Calculated properties

Crystal & System & Theory & Remark & Harmonic wave number of the lowest-energy mode in the band [cm^-1] & Harmonic frequency ω of the band's highest-frequency mode [cm^-1] \\
\hline
α-cristobalite SiO$_2$(101) with a single-silanol density of 4.9 nm⁻² & band of the wag of CH2 bonded to C and O (mixed with the umbrella of CH3 bonded to C; 3 modes per cell) at the reacting site after the step O-H* + Hf(OEt)4 → O-Hf(OEt)3* + EtOH, 1.6 nm² cell & r²SCAN+rVV10 & such values missed their lab check in r2SCAN+rVV10; the product may have lower forms & 1391 & 1398 \\